Simulation summary

PBEsol predicts that Y2Pt8GaAl (Cmmm, #65) has an average volume per atom of 17.3 A^3/atom.
WC predicts that BaSrTi2O6 (Fm-3m, #225) has an average volume per atom of 12.3 A^3/atom.
LDA predicts that GeSb2S2Te2 (Cm, #8) has an average volume per atom of 27.8 A^3/atom.
LDA gives BaCdAsF (P4/nmm, #129) an average volume per atom of 21.8 A^3/atom.